Ta2AlC (P63/mmc), antimony-for-aluminum substitution (SbAl) by DFT-r2SCAN -> Sb magnetic moment 0 μ_B, Ω_rel 4.6 Å³, shortest Sb-Ta interatomic distance 2.86 Å, shortest Sb-Al interatomic distance 3.19 Å